| Crystal | Symmetry | Case | Functional | Remark | Result |
|---|---|---|---|---|---|
| ordered Cu2Sn0.5Ge0.5S3 | Cm, No. 8 | (100) in-plane biaxial strain of +1% | PET-OMat-S (machine-learned potential) | - | lowest ω_opt(Γ) (< 0 if imaginary) 54.79 cm^-1 |
| Ag2 Cu1 Ta4 | Cmmm, No. 65 | - | hybrid DFT (HSE06) | - | lowest ω_opt(Γ) (< 0 if imaginary) 60.08 cm^-1 |
| ordered Mg0.2Zn0.8Se0.8Te0.2 | Cm, No. 8 | - | DFT (r2SCAN) | - | lowest ω_opt(Γ) (< 0 if imaginary) 54.22 cm^-1; orientationally averaged electronic relative permittivity εr,∞ 6.196; direction-averaged n(0) 2.489 |
| V3GaO8 | Cm | -2.4% uniaxial strain along [010] | DFT (PBEsol) | - | lowest ω_opt(Γ) (< 0 if imaginary) 131.9 cm^-1 |
| Fe2 N1 Ni1 Zn1 | P4/mmm, No. 123 | - | N12 | - | lowest ω_opt(Γ) (< 0 if imaginary) 147.3 cm^-1 |
| Pt2 Se4 Te2 Zr1 | P3m1, No. 156 | - | r2SCAN+D3(BJ) | - | lowest ω_opt(Γ) (< 0 if imaginary) 24.72 cm^-1 |
| K2PbBr4 | C2/m | - | rev-vdW-DF2 | doubtful: it relaxed to a cell whose proportions differ from the given one's by over 8% | lowest ω_opt(Γ) (< 0 if imaginary) 37.59 cm^-1 |
| delta-Al3Ni2 | P-3m1, No. 164 | - | hybrid DFT (HSE06) | - | lowest ω_opt(Γ) (< 0 if imaginary) 205.2 cm^-1 |
| Cu2CdGeTe4 | I-42m | +1.6% uniaxial strain along [001], other dimensions held | PET-OMat-S+D3(BJ) (machine-learned potential) | - | lowest ω_opt(Γ) (< 0 if imaginary) 33.98 cm^-1 |
| Mg1 Rh1 Si1 | P-62m, No. 189 | - | PET-MAD-S 1.6 (machine-learned potential) | - | lowest ω_opt(Γ) (< 0 if imaginary) 59.68 cm^-1 |
| Cu2 Ga2 Mg1 Y1 | P-3m1, No. 164 | - | DFT (PBEsol) | - | lowest ω_opt(Γ) (< 0 if imaginary) 87.98 cm^-1; ab-plane electron-phonon resistivity at 300 K 16.85 uOhm cm; phonon-limited resistivity along the c axis at 300 K 26.13 uOhm cm; electron-phonon coupling constant λ 0.513; electronic MFP λe (T = 300 K) 5.985 nm |
| Ba2 Ga1 Ni3 | Pmm2, No. 25 | - | PET-OMat-S (machine-learned potential) | - | lowest ω_opt(Γ) (< 0 if imaginary) 61.97 cm^-1 |
| Ge1 Si2 | P-3m1, No. 164 | at 1.5 GPa | DFT (PBEsol) | - | lowest ω_opt(Γ) (< 0 if imaginary) 72.25 cm^-1; κl,avg (300 K) 66.97 W/(m·K); lattice thermal conductivity perpendicular to the c axis at 300 K 72.54 W/(m·K); κL along the c axis at 300 K 55.85 W/(m·K); direction-averaged lattice contribution to the thermal conductivity at 300 K with every element isotopically pure 76.40 W/(m·K) |
| Ba2Ca2Au4As3P | Cm | - | PET-MAD-S 1.6 (machine-learned potential) | - | lowest ω_opt(Γ) (< 0 if imaginary) 44.00 cm^-1 |
| ordered SrCaMgAs0.5P1.5 | Cm, No. 8 | - | MACE-MPA-0 (machine-learned potential) | - | lowest ω_opt(Γ) (< 0 if imaginary) 70.21 cm^-1 |
| Ag1 Br1 Ca1 I5 | P1, No. 1 | lattice parameters set to SrAgI5Br values | DFT (PBEsol) | - | lowest ω_opt(Γ) (< 0 if imaginary) 17.15 cm^-1 |